DFT results

DFT (PBEsol) run on H₂FeO₂, two-dimensional crystal, +1% biaxial strain in its plane finished: net magnetic moment μ = 0.8 μ_B/atom